First-principles data

With harmonic transition-state theory on optB88-vdW//rev-vdW-DF2, we obtain for the reaction Ir(C2H4)2(Cp)* → Ir(C2H4)2* + (Cp)* on Ir(100) (remark: the same calculation in rev-vdW-DF2 missed its lab check on barriers; DFT didn't follow the whole path) a log10 of the rate constant of the forward reaction in s⁻¹ at 200 °C of 10.4, a log10 of the rate constant of the forward reaction in s⁻¹ at 300 °C of 10.7, a log10 of the rate constant of the forward reaction in s⁻¹ at 400 °C of 10.9 and a log10 γ at 300 °C, γ = reaction probability per gas-surface collision of 0.0. With r2SCAN ΔSCF on r2SCAN+rVV10 geometries, we obtain for a C atom (bonded to 3 H and C; one of 2 alike) of intact adsorbed InMe2(OiPr) on (101) surface of α-cristobalite SiO2 with a single-silanol density of 4.9 nm⁻² (coverage 0.61 per nm²) (remark: not checked against measurements; at best metastable, as a reacted form is lower) a core-level C 1s binding-energy shift (relative to C bonded to 3 H and C in gaseous InMe2(OiPr), a mean over 2 such atoms) of 0.13 eV, an initial-state part of the C 1s shift (relative to C bonded to 3 H and C in gaseous InMe2(OiPr), a mean over 2 such atoms) of 0.75 eV and a final-state (screening) part of the C 1s shift (relative to C bonded to 3 H and C in gaseous InMe2(OiPr), a mean over 2 such atoms) of -0.62 eV. Calculations on a Si dangling bond (backed by two Si and one O) with Sb in place of the Si (charge 0; 0.3 Å into the Si from the Si/SiO2 interface at the channel's upper face; nearest its centre are Sb at 0.0 Å, O at 2.0 Å and Si at 2.5 Å) in a stack of (001) silicon with HfO2 over an interlayer of SiO2 with PBEsol on HSE06 geometries (remark: atoms' shifts narrowly missed their lab check; one small model of the interface) yield an initial-state ΔBE(Si 2p) due to the defect (single atom, higher ΔBE of 2 site types 3.5 Å from defect center) of 0.05 eV, an initial-state contribution to the defect-induced O 1s binding-energy shift of an atom 3.5 Å from the defect's center of 0.04 eV, an initial-state contribution to the defect-induced Si 2p binding-energy shift of an atom 3.7 Å from the defect's center of 0.00 eV, a defect-induced initial-state Si 2p binding-energy shift averaged over 2 atoms 3.8 Å from the defect center of 0.03 eV, an initial-state contribution to the defect-induced O 1s binding-energy shift of an atom 3.8 Å from the defect's center of 0.03 eV and a defect-induced initial-state Si 2p binding-energy shift averaged over 2 atoms 3.9 Å from the defect center of -0.01 eV. With RPBE, we obtain for an Ni self-adatom at a close-packed step on Ni(100) an E_step − E_terrace (adatom at the lower step edge) of -0.352 eV. With r2SCAN, we obtain for Ag [Fm-3m] (in tension along [111], other stresses relaxed) (remark: past the first instability in r2SCAN) an ε_trans along [1-10] at ε_axial = +10% of -2.1 %, an ε_trans along [1-10] at ε_axial = +12.5% of -2.5 %, an ε_trans along [1-10] at ε_axial = +15% of -2.8 %, an ε_trans along [1-10] at ε_axial = +17.5% of -3.0 %, an ε_trans along [1-10] at ε_axial = +20% of -3.2 % and an ε_trans along [1-10] at ε_axial = +21.3% of -3.3 %. With r2SCAN, we obtain for an O atom (bonded to 3 In and 1 Ga at 1.92 to 2.24 Å) in non-crystalline In–Ga–Zn oxide with [In]:[Ga]:[Zn] = 3:2:1 (defect-free, quenched sample 5) (remark: such values missed their lab check; a learned potential made the glass) a ¹⁷O quadrupole coupling constant (C_Q) of -1.49 MHz and an EFG asymmetry parameter η of 0.40. With PBEsol + non-self-consistent spin-orbit coupling on rescaled r2SCAN geometries, we obtain for a free-standing 1.19 nm thick (110) film of zirconium silicide ZrSi2 [Cmcm] (20 atomic layers, both faces Si-terminated and cut 0.37 Å above the next Si layer, 300 K, current along [001]) (remark: not checked against measurements) a G_ball/W of 3.81 G₀/nm, an area-normalized ballistic conductance of 0.249 ×10¹⁵ S/m², a ballistic G/A as a fraction of the bulk value of 0.661 and a conductivity normalised by its bulk value at the same constant τ of 0.356. With DD-PBE0 on HSE06 geometries, we obtain for a pair made of Hf on the Zr site and Ta on the Zr site in monoclinic ZrO2 (charge 0, spin 1/2, about C1 symmetry) a total spin-up minus spin-down population of the Hf atoms of 0.00 electrons, a total spin-up minus spin-down population of the O atoms of 0.24 electrons, a total spin-up minus spin-down population of the Ta atoms of 0.64 electrons and a total spin-up minus spin-down population of the Zr atoms of 0.11 electrons. With transition-state theory on HSE06-D3(BJ)//r2SCAN+rVV10, we obtain for the reaction O-GaMe2* + H2O2 → O-GaMe(OMe)* + H2O (oxidant's insertion; following O-H* + GaMe3 → O-GaMe2* + CH4; the grafted Ga is bonded to one O and one OH of the surface) on hydroxyl-terminated β-Ga2O3(010), 5.8 terminal OH and 5.8 bridging OH per nm² (1.37 nm² cell) (remark: not checked against measurements) a log k (base 10, s⁻¹) referenced to the adsorbed state, T = 300 °C of 0.2 and a log k (base 10, s⁻¹) referenced to the adsorbed state, T = 400 °C of 2.1. With HSE06-D3(BJ)//r2SCAN+rVV10, we obtain for a neutral Al atom on Si's site in hydrogen-covered Si(001) with a (2×1) reconstruction (2.36 nm² cell) (remark: a state is metallic, and so sensitive to the k-mesh; its electronic state is in doubt; its k-points omit Γ, so the gap may be too wide) a calculated gap of the thin slab with its surface states (with Al in the fourth atomic layer (between the dimer rows)) of 0.09 eV, a calculated gap of the thin slab with its surface states (with Al in the ninth atomic layer) of 0.15 eV, a highest occupied level of the slab (with Al in the ninth atomic layer, relative to vacuum) of -5.16 eV and a lowest unoccupied level of the slab (with Al in the ninth atomic layer, relative to vacuum) of -5.01 eV. With DD-PBE0 on HSE06 geometries, we obtain for a pair made of Nb on the Hf site and an interstitial N atom in baddeleyite-type HfO2 (charge -1, spin 1/2, about C1 symmetry, nucleus: Hf with 7 O at 2.03 to 2.27 Å, 3.95 Å from the atom with the most spin) (remark: this charge is never the stable one) an atomic spin population (Voronoi partitioning) of 0.004 electrons. With r2SCAN+rVV10//rev-vdW-DF2, we obtain for HF* → F* + H* bond scission on Si-terminated TaSi2 (10-12) pre-covered with 19.6 F nm⁻² (1.53 nm² cell) (remark: the same calculation in rev-vdW-DF2 missed its lab check on clean surfaces' barriers; the layer has a lower arrangement that the search missed; the surface itself rearranges; counts from the reactant's rearranged layer; the top may be too high, as its layer is in a higher form than the reactant's; may include a further rebuilding of the surface; a lower path, on which other bonds change too, may exist) a transition-state energy referenced to the vapour-phase reactant of 1.72 eV. Calculations on the band of the scissor of GeH2 bonded to two Ge (mixed with the scissor of GeH2 bonded to Ge; one mode per cell) at the reacting site after the step Ge2H6(g) → Ge2H5* + H* (at the two atoms of one dimer (bare Si and bare Ge)) on clean Si(001)-2×1 (2.4 nm² cell) with PBEsol (remark: not checked against measurements; the product may have lower forms; rough, from few k-points) yield an in-plane IR intensity per cell (x + y) of 110 km/mol. With r2SCAN, we obtain for an In atom (with a share of the trapped electrons; neighbours O at 2.08, 2.10, 2.14 and 2.25 Å; nearest metal In at 2.84 Å; 4.87 Å from the defect) at interstitial H (charge -1; as a hydroxyl; nearest metals In at 2.5 Å, In at 2.5 Å, Zn at 2.5 Å, In at 2.6 Å and In at 2.7 Å) in non-crystalline In–Ga–Zn oxide with [In]:[Ga]:[Zn] = 5:1:3 (remark: such values missed their lab check, which had only other elements; a learned potential made the glass; it may ionize in a larger cell; metals trap two of the electrons, and in HSE06 such forms are almost never as stable as charge +1; includes a lasting rearrangement of the glass) a nuclear quadrupole interaction constant C_Q(¹¹⁵In) of -86 MHz and an EFG asymmetry parameter η of 0.67. With HISS, we obtain for a single aluminum vacancy near the interface of fully strained Al0.5Ga0.5N on (0001)-oriented GaN (4.1 Å into the Al0.5Ga0.5N from interface 1, the Ga face, (0001), of GaN against Al0.5Ga0.5N, at a site bonded to 4 N) (remark: one site in one model; a metastable level in HSE06; the defect moves or rebonds away from this site; a broken-symmetry spin state; the same calculation in HSE06 missed its lab check) a +2/+1 trap level above the GaN valence band edge of 0.53 eV. With r2SCAN, we obtain for an O atom (bonded to 1 In, 1 Ga and 2 Zn; 2.58 Å from the defect) at interstitial H (charge -1; as H on metal; nearest metals Ga at 1.7 Å, Zn at 1.9 Å, Zn at 2.6 Å, Ga at 3.1 Å and Ga at 3.3 Å) in non-crystalline In–Ga–Zn oxide with [In]:[Ga]:[Zn] = 1:4:1 (remark: not checked against measurements; a learned potential made the glass; usually not the lowest form at this charge; without the cell's charged background, about 0.2 eV higher per unit of positive charge; with the core hole its sign may differ) an initial-state contribution to the O 1s binding energy shift from the average over O atoms in the defect-free film of -0.21 eV and a defect-induced initial-state shift in the O 1s binding energy of the same atom of -0.04 eV. With ωB97M-V//ωB97X-D3(BJ), we obtain for gaseous SbMe(OSiMe3) (name: methyl(trimethylsiloxo)antimony) (remark: not checked against measurements) an EA_adiab of 1.15 eV. With ωB97M-V//ωB97X-D3(BJ), we obtain for gaseous Zr(OMe)4(NCMe) (name: (acetonitrile)tetramethoxozirconium) a portion of the attached electron's MO in the rearranged anion not spanned by the occupied free-atom shells of 7 % and a square root of the mean-square radius of the rearranged anion's excess-electron orbital of 1.9 Å. Calculations on the reaction SiIN(C(CH3)(NCH3))(CH3)* → Me-amd* + SiI* on Sc/Si-terminated ScSi(010) (axes c < a < b) (Me-amd: N,N'-dimethylacetamidinate) with harmonic transition-state theory on r2SCAN+rVV10//rev-vdW-DF2 (remark: the same calculation in rev-vdW-DF2 missed its lab check on barriers; the path may rise further; the barrier may be far too high, as the path may not begin at the reactant's lowest pose; only an estimate, as no saddle converged; further bonds break past the saddle) yield a log10 of the rate constant of the forward reaction in s⁻¹ at 200 °C of -1.2, a log10 of the rate constant of the forward reaction in s⁻¹ at 300 °C of 1.2, a log10 of the rate constant of the forward reaction in s⁻¹ at 400 °C of 2.9 and a log10 of the reverse rate coefficient in s⁻¹ per surface site at 300 °C, for unit coverages of the reacting species of -12.8. Calculations on the gas-phase protolysis Nb(NH2)3Cl2 + NH3 → Nb(NH2)4Cl + HCl with PBE0-D3(BJ)//ωB97X-D3(BJ) (remark: the same calculation in ωB97M-V missed its lab check on transition metals' reaction enthalpies) yield a ΔH of reaction at 298 K of 65.9 kJ mol⁻¹. Calculations on an H that isn't a hydroxyl's at an O vacancy holding one H (charge 0; with one electron trapped on metals) in amorphous InGaZnO4 of low density (5.53 g/cm³) with LAK on r2SCAN geometries (remark: not checked against measurements; a learned potential made the glass; such forms are almost never the stable ones; most sites may ionize in a larger cell; some sites aren't minima in HSE06) yield a site-averaged isotropic hyperfine constant of ¹H (26 sites) of 64 MHz, an isotropic part of the hydrogen-1 hyperfine tensor (lowest of 26 sites) of 4.0 MHz, a ¹H isotropic hyperfine parameter (upper end of the range over 26 sites) of 210 MHz and a standard deviation (1σ) of the ¹H isotropic hyperfine coupling constant over 26 sites of 57 MHz. Calculations on the reaction [WO2(HPO4)(OH)(H2O)2]⁻ + H3PO4 ⇌ [WO2(H2PO4)2(OH)(H2O)]⁻ + H2O in aqueous solution (ligand, in any protonation state: phosphate) with DLPNO-CCSD(T)/CBS//B3LYP-D4 plus ωB97M-V/SMD solvation with no outer waters (remark: not checked against measurements, and ωB97M-V/SMD's mean absolute error on binding constants is 9.3 log units) yield a log_10 K (25 °C) of 6.7. Calculations on C on Si's site near the interface of nitrided SiO2 on the polar faces of 4H-SiC (0.7 Å into the 4H-SiC from interface 1, the Si face, (0001), of 4H-SiC against nitrided SiO2, at a site bonded to 3 C + 1 N) with r2SCAN (remark: one site in one model; a metastable level in HSE06; the same calculation in HSE06 missed its lab check) yield an Et − Ev (0/-1), 4H-SiC of 2.46 eV. With r2SCAN+rVV10, we obtain for SiH2(NEt2)2 adsorbed on Ge(100)-(2×1), with one Cl on each dimer atom (coverage 0.39 per nm², intact) (remark: not checked against measurements) an adsorption energy E_ads (negative = exothermic) of -0.51 eV.